Calculated properties

ScMnPt6 (P4/mmm) | r2SCAN | D(E_F) 0.80 per eV per atom
Ti4AlC2 (Cmcm) | r2SCAN | D(E_F) 0.44 per eV per atom
Ba3Ce2ThBi6 (C2/m) | r2SCAN+rVV10 | D(E_F) 0.29 per eV per atom
La3Ru2Cu2Ge4 (Immm) | r2SCAN | D(E_F) 0.45 per eV per atom
La2InGa2 (P4/mbm) | r2SCAN | D(E_F) 0.70 per eV per atom
CoRh2Ga4 (R-3m) | r2SCAN | D(E_F) 0.47 per eV per atom
ScMgAuSn (Pmmm) | r2SCAN | D(E_F) 0.38 per eV per atom
BaNi5Sb2 (Immm) | r2SCAN | D(E_F) 0.88 per eV per atom